Simulation summary

| Formula | Space group | Method | Theoretical Eg^dir − Eg (DD-RSH-CAM) [eV] |
|---|---|---|---|
| K6MgBr2Cl6 | Fm-3m | DD-RSH-CAM with spin-orbit coupling | 0.00 |
| MgAl2SiN4 | Cmc21 | DD-RSH-CAM | 0.01 |
| ZnAl3ZrN5 | R3m | DD-RSH-CAM with spin-orbit coupling | 0.76 |
| AlN | Pbam | DD-RSH-CAM | 0.00 |
| MgBe2O3 | Imm2 | DD-RSH-CAM | 0.00 |
| AgInSe2 | Pmc21 | DD-RSH-CAM with spin-orbit coupling | 0.00 |
| SiC | Pbam | DD-RSH-CAM | 0.37 |
| PbMgSi2O6 | C2/c | DD-RSH-CAM with spin-orbit coupling | 0.00 |
| LiBe2GaSe4 | Pmn21 | DD-RSH-CAM with spin-orbit coupling | 0.41 |
| AgBe3AlTe5 | P1 | DD-RSH-CAM with spin-orbit coupling | 0.59 |
| BaSrScGaO5 | C2 | DD-RSH-CAM with spin-orbit coupling | 0.00 |
| Sc2O3 | R-3c | DD-RSH-CAM | 0.17 |
| K6MgCl8 | Fm-3m | DD-RSH-CAM | 0.03 |
| ScAl3N4 | Amm2 | DD-RSH-CAM | 0.21 |
| RbGaTe2 | C2/c | DD-RSH-CAM with spin-orbit coupling | 0.46 |
| MgBe3O4 | P-43m | DD-RSH-CAM | 0.00 |
| LiGa3As2Se2 | P-4m2 | DD-RSH-CAM with spin-orbit coupling | 0.00 |
| zincblende ZnO | - | DD-RSH-CAM with spin-orbit coupling | 0.00 |
| LiAgBeSiTe4 | I-4 | DD-RSH-CAM with spin-orbit coupling | 0.32 |
| cinnabar-type HgSe | - | DD-RSH-CAM with spin-orbit coupling | 0.03 |
| NaCuAl2Te4 | Pc | DD-RSH-CAM with spin-orbit coupling | 0.00 |
| Zn2HfSnN4 | Pc | DD-RSH-CAM with spin-orbit coupling | 0.40 |
| Cu2B2SeS3 | C2 | DD-RSH-CAM with spin-orbit coupling | 0.00 |
| TaOBr3 | I4/mmm | DD-RSH-CAM with spin-orbit coupling | 0.00 |
| Be2TeSe | I-42d | DD-RSH-CAM with spin-orbit coupling | 0.00 |
| NaSiB3 | Pnma | DD-RSH-CAM | 0.58 |
| Rh2O3 | Ia-3 | DD-RSH-CAM with spin-orbit coupling | 0.11 |
| Cu2MgZrO4 | P2/m | DD-RSH-CAM with spin-orbit coupling | 0.00 |
| cubic ZnTe | - | DD-RSH-CAM with spin-orbit coupling | 0.00 |
| BaMg(TeO3)2 | R-3 | DD-RSH-CAM with spin-orbit coupling | 0.00 |
| AgZn2GaSe4 | I-4 | DD-RSH-CAM with spin-orbit coupling | 0.00 |
| CuAlS2 | P-4m2 | DD-RSH-CAM with spin-orbit coupling | 0.00 |